Formula & Symmetry & System & Functional & Remark & Formation-energy difference from P_Co [eV] \\
\hline
cobalt monosilicide (CoSi) & P2$_1$3, #198 & P on Si's site near Si on Co's site & GGA-PBEsol & not checked against measurements; may not be converged with the cell's size & -0.72 \\